We ran PBEsol on WP (P63mc) and found that its density is 11.26 g/cm³, its mean distance to the nearest neighbour is 2.388 Å, its lattice constant a is 2.998 Å, its lattice constant c is 8.142 Å and its mean distance from the P site to its 4 nearest neighbours is 2.397 Å. In experiments on WP (MnP-type, Pnma), the density is 12.3 g/cm³.

We ran r²SCAN on stannite Cu₂CdGeSe₄ (under biaxial strain of -1.5% in the (110) plane) and found that its strain normal to the (110) plane is 1.269 %.